At the HSE06 ΔSCF on r2SCAN geometries level, a pair made of a C atom occupying an O lattice site and a Si atom occupying an Al lattice site in sapphire (alumina) (charge -3, atom: Si with 1 C at 1.70 Å and 2 O at 1.80 Å, part of the defect) (remark: such values missed their lab check; the frozen core may make Si's shifts 10 to 20% too large) shows a Si 2p BE shift referenced to the silicon-on-aluminum defect with charge +1 of -6.28 eV.

At the ωB97M-V//ωB97X-D3(BJ) level, the product complex of the gas-phase ligand exchange Ru(C2H5)Cp(CO)2 + TiCl4 → RuCpCl(CO)2 + Ti(C2H5)Cl3 (singlet) (remark: not checked against measurements) shows a H(298 K) − ΣH(free reactants, 298 K) of -3.4 kJ/mol.

According to LC-ωPBE-D3(BJ)/SMD//B3LYP-D4 with no outer waters, the aqueous conversion of [Ca(C2H4O7P2)(H2O)5]²⁻ (pentagonal bipyramidal, singlet, ligand bound by 2 phosphoryl O, protonated at alcohol O) to [Ca(C2H4O7P2)(H2O)4]²⁻ (pentagonal bipyramidal, singlet, ligand bound by 3 phosphoryl O, protonated at alcohol O) (balanced by liquid water; ligand, in any protonation state: 1-hydroxyethane-1,1-diphosphonate) (remark: not checked against measurements) has a standard Gibbs free energy change at 25 °C of -6.4 kJ/mol.

At the RPBE level, cubic barium stannate (Pm-3m) (cubic perovskite structure, in tension along [100], other stresses relaxed) (remark: past the first instability in r2SCAN) shows a true tensile stress σ at ε = 7.5% of 9.96 GPa, a true tensile stress σ at ε = 10% of 11.8 GPa, a true tensile stress σ at ε = 12.5% of 13.1 GPa, a true tensile stress σ at ε = 15% of 14.0 GPa, a true tensile stress σ at ε = 17.5% of 14.5 GPa and a true tensile stress σ at ε = 20% of 14.8 GPa.